Computed values

Q: What does PBEsol give for nitrogen incorporated on the oxygen sublattice (site 2 of 2) in Ag1 Cu1 Na2 O4 in P-1, No. 2 (sublattice concentration 1/12)?
A: The net spin moment of the cell is 1 μB and the largest spin moment on one atom is 0.299 μB.

Q: What does r2SCAN+rVV10 give for phosphorus incorporated on the sulfur sublattice (site 3 of 3) in S3 Se1 Sn2 in Imm2, No. 44 (sublattice concentration 1/12)?
A: The net spin moment of the cell is 1 μB and the largest spin moment on one atom is 0.316 μB.

Q: What does AM05 give for Ge1 Pb2 S2 Se2 Sn1 in Pm, No. 6 (remark: doubtful: it includes the strain energy of another functional's geometry)?
A: The energy of mixing from SnGe3Se2S2 and SnPb3Se2S2 in the Pm structure is -5.657 meV/atom.

Task: estimate the vdW-DF-cx result for C3 Ge1 Pb2 Si2 in Fmm2, No. 42 (remark: doubtful: it includes the strain energy of another functional's geometry).
Answer: energy of mixing from PbSiGe2 and PbSiC2 in the P-4m2 structure 141.6 meV/atom

Q: What does PBE give for Ti2InC MAX phase(11-20) (t_film = 6.2 Å)?
A: The work function is 3.43 eV.

Q: What does LDA give for a sheet of BiSbSeTe2 in R3m (1 layer)?
A: The calculated band gap is 0.90 eV.

Q: What does LDA give for SnGeSe2 in Pmc21?
A: The calculated band gap is 0.53 eV.

Q: What does optB88-vdW give for Hf1 S4 Zr1 in C2/m, No. 12 (remark: doubtful)?
A: The mean electron effective mass is 0.64 m_e.

Q: What does MEAM (force field) give for CoCu in P63/mmc?
A: The lowest optical phonon at the zone centre (negative if imaginary) is 87.45 cm⁻¹.

Q: What does PBE+D3(BJ) give for a two-dimensional (2D) nanosheet of S1 Se1 Ti1 in P3m1, No. 156 (3 layers thick)?
A: The work function is 5.39 eV.

Q: What does PBEsol give for CoCu2Ti in P4mm?
A: The mean Fermi velocity is 2.829 10⁵ m/s.

Task: estimate the PBE result for Al substituting for Mg in MgYTl in P-62m (16.7% Al).
Answer: density of states within about 0.4 eV of the Fermi level 0.420 states/eV per atom

Task: estimate the HSE06 result for a two-dimensional (2D) nanosheet of B1 N1 in Fmm2, No. 42 (2 layers thick).
Answer: electron affinity 1.10 eV
Experimentally, B1 N1 (cubic, F-43m) has an electron affinity of -0.3 eV.

Q: What does r2SCAN give for tetragonal BaO2(001) (t_film = 6.8 Å)?
A: The surface energy is 0.34 J/m2.

Q: What does LDA give for the (100) surface of In5As3Sb2 in I-4m2 (6.7 Å film) (remark: doubtful: it includes the strain energy of another functional's geometry)?
A: The surface energy is 0.61 J/m2.

Q: What does PBE give for α-Ti(0001) (t_film = 7.0 Å)?
A: The density of states within about 0.2 eV of the Fermi level is 2.164 states/eV per atom.

Task: estimate the PBEsol result for O3 Pb1 S3 Sb2 in Cm, No. 8.
Answer: mean electron effective mass 0.72 m_e

Q: What does PBEsol give for Be2 Cd1 Te6 Zn3 in P1, No. 1?
A: The mean electronic relative permittivity is 8.525 and the long-wavelength refractive index (mean over directions) is 2.920.

Task: estimate the PBE result for Al2 As1 Sb1 in Cm, No. 8.
Answer: bulk modulus 56 GPa

Q: What does PBEsol give for a (100) slab of Ge1 Pt2 Si1 (film thickness ca. 10 Å, Miller indices {110} in the underlying tetragonal lattice, Pb substitution at the outermost Ge positions)?
A: The calculated band gap is 0.00 eV.

Task: estimate the PBEsol result for phosphorus incorporated on the silicon sublattice in 2H-SiC (sublattice concentration 1/18).
Answer: lattice constant a 3.080 Å, lattice constant c 5.023 Å, mean distance from the doped site to its 4 nearest neighbours 1.828 Å and change in volume per atom -0.409 %

Task: estimate the LDA result for S1 Sn1(010) in Pnma, No. 62 (t_film = 6.0 Å).
Answer: ionization energy 5.18 eV
Measurements on S1 Sn1 (Pnma) find an ionisation energy of 4.71 eV (single crystal, 300 K, XPS).

Q: What does PBEsol give for a neutral aluminum-site vacancy in Al1 In2 Sb3 in I-4m2, No. 119 (30-atom cell, μi = μi(pure element))?
A: The formation energy is 2.28 eV.

Task: estimate the PBE+D3(BJ) result for niobium incorporated on the molybdenum sublattice in Mo1 S2 Se2 W1 in P-6m2, No. 187 (sublattice concentration 1/4).
Answer: lattice constant a 3.238 Å, lattice constant c 12.26 Å, mean distance from the doped site to its 6 nearest neighbours 2.446 Å and change in volume per atom 0.481 %